First-principles data

LaCoIrGe2 (space group I-4m2), (100) face, film thickness 8.2 Å by DFT (LDA) → DOS within ~0.2 eV of EF 0.637 states/eV per atom
TcF2Cl2 (space group Cmmm), neutral vacancy on the technetium sublattice, pure-element reservoirs, 30-atom supercell by r2SCAN+SOC (remark: doubtful: it includes the strain energy of another functional's geometry) → energy of formation 6.4 eV